First-principles data

compound; symmetry; method; result
Rb2PH; Pnma; r2SCAN+rVV10; "shortest P–H bond length 1.44 Å; shortest Rb–H bond length 2.93 Å"
Mg2Ge3O8; C2/m; r²SCAN; "shortest Ge–O bond length 1.85 Å; shortest Mg–O bond length 1.97 Å"